crystal & symmetry & case & functional & remark & specific surface energy [J m⁻²] \\
\hline
Ni7Al3 & C2/m & (010) surface, 7.3 Å film & r2SCAN & - & 2.4 \\
tetragonal Au-Zn-In compound Au$_2$Zn$_2$In & P4/mbm, #127 & (100) slab, 11.7-Å-thick slab & HSE06 & doubtful: it includes the strain energy of another functional's geometry & 0.7 \\
tetragonal Ti-Ru compound Ti$_3$Ru$_2$ & P4/mmm, #123 & (110) slab, 6.5-Å-thick slab & r2SCAN & - & 2.5 \\
rhombohedral Mg$_2$Zn$_3$S$_3$Te$_2$ & R3m, #160 & (11-20) slab, 8.2-Å-thick slab & PET-OMAD-S (machine-learned potential) & - & 0.3 \\
γ-zirconium monohydride & - & (101) slab, 5.4-Å-thick slab & r2SCAN & - & 1.6 \\
L1₂-ordered Pd$_3$Ag & - & (111) slab, 11.3-Å-thick slab & PBEsol & - & 1.5 \\
tetragonal Sr-Sc-Sn compound SrScSn & P4/nmm, #129 & (100) slab, 7.2-Å-thick slab & PET-OMAD-S (machine-learned potential) & - & 0.8 \\
rhombohedral Sr-Au-Al compound Sr$_2$AuAl & R3m, #160 & (11-20) slab, 9.0-Å-thick slab & r2SCAN & - & 0.7 \\
tetragonal uranium nickel arsenide (UNi$_2$As$_2$) & P4/nmm, #129 & (100) slab, 6.2-Å-thick slab & PBEsol & - & 1.3 \\
tetragonal lanthanum nickel germanide (LaNiGe) & P4/nmm, #129 & (100) slab, 6.3-Å-thick slab & MACE-MPA-0 (machine-learned potential) & - & 0.9 \\
cubic Ba-Pd-Ga compound BaPdGa & P2$_1$3, #198 & (110) slab, 9.6-Å-thick slab & r2SCAN & - & 0.7 \\
orthorhombic Ti-Ta-Mo compound TiTa$_2$Mo & Immm, #71 & (010) slab, 9.2-Å-thick slab & r2SCAN+SOC & - & 2.4 \\
orthorhombic silver cobalt nickel fluoride (AgCo$_2$NiF$_8$) & Cmmm, #65 & (010) slab, 10.2-Å-thick slab & HSEsol & not the ground state; doubtful: it includes the strain energy of another functional's geometry & 0.3 \\
orthorhombic strontium calcium mercury arsenide (SrCaHgAs$_2$) & Cmc2$_1$, #36 & (010) slab, 17.0-Å-thick slab & PBEsol+D3 & doubtful: it includes the strain energy of another functional's geometry & 1.0 \\
trigonal Zr-Pd-Ni-Al compound Zr$_2$Pd$_3$NiAl$_2$ & P3m1, #156 & (11-20) slab, 10.5-Å-thick slab & MACE-MPA-0 (machine-learned potential) & - & 1.6 \\
monoclinic ordered Hg$_{0.5}$Zn$_{0.5}$Se & Cm, #8 & (010) slab, 4.1-Å-thick slab & PBEsol & - & 0.2 \\
hexagonal Sc-Pt-Ni-Ga compound ScPtNiGa & P6$_3$mc, #186 & (10-10) slab, 3.6-Å-thick slab & r2SCAN & - & 2.1 \\
trigonal MgZn$_3$S$_3$Se & P3m1, #156 & (11-20) slab, 3.9-Å-thick slab & PET-MAD-S 1.6+D3(BJ) (machine-learned potential) & - & 0.6 \\
ilmenite-type sodium manganese trichloride & - & (10-11) slab, 21.6-Å-thick slab & HSE06 & - & 0.2 \\
tetragonal CeRuAsO & P4/nmm, #129 & (101) slab, 7.2-Å-thick slab & r2SCAN & doubtful: the cell isn't fully relaxed & 1.5 \\
rhombohedral KLaSSe & R3m, #160 & (11-20) slab, 10.8-Å-thick slab & PBEsol & - & 0.7 \\
rutile-type tungsten dioxide & - & (101) slab, 4.7-Å-thick slab & PBEsol & doubtful: the cells may differ in a second way, such as a distortion that only some of them made, so their differences needn't come from the stated change & 1.4 \\
rhombohedral Rh-Pt-Sn compound RhPt$_2$Sn$_4$ & R-3m, #166 & (10-11) slab, 10.9-Å-thick slab & r2SCAN+SOC & doubtful: it includes the strain energy of another functional's geometry & 0.9 \\
hexagonal cobalt tungsten phosphide (CoWP$_2$) & P6$_3$/mmc, #194 & (11-20) slab, 6.5-Å-thick slab & PET-OMat-S (machine-learned potential) & - & 1.9 \\
orthorhombic ytterbium palladium silicide (YbPd$_2$Si) & Pnma, #62 & (010) slab, 6.9-Å-thick slab & PBEsol & - & 1.7 \\
orthorhombic Mo-Cr compound MoCr & Cmmm, #65 & (010) slab, 10.7-Å-thick slab & optB86b-vdW & doubtful: it includes the strain energy of another functional's geometry & 3.1 \\
AgCu4Zn5 & P4/mmm & (110) surface, 8.1 Å film & SG4 & doubtful: it includes the strain energy of another functional's geometry & 1.4 \\
rhombohedral magnesium titanium carbide (MgTi$_2$C) & R-3m, #166 & (11-20) slab, 9.2-Å-thick slab & HSE06 & doubtful: it includes the strain energy of another functional's geometry & 2.3 \\
trigonal Sr-Pt-Au compound Sr$_6$Pt$_2$Au & P-31m, #162 & (11-20) slab, 14.8-Å-thick slab & HISS & doubtful: it includes the strain energy of another functional's geometry & 0.6 \\
orthorhombic Ir-Rh-Al compound Ir$_5$RhAl$_6$ & Cmmm, #65 & (010) slab, 12.7-Å-thick slab & HSE06 & doubtful: it includes the strain energy of another functional's geometry & 2.1 \\
CoNi3Cu2 & P-3m1 & (0001) surface, 12.2 Å film & HSE06 & doubtful: it includes the strain energy of another functional's geometry & 1.5 \\
orthorhombic Y-Ni compound Y$_2$Ni$_3$ & Cmce, #64 & (110) slab, 8.8-Å-thick slab & MS0 & doubtful: it includes the strain energy of another functional's geometry & 1.6 \\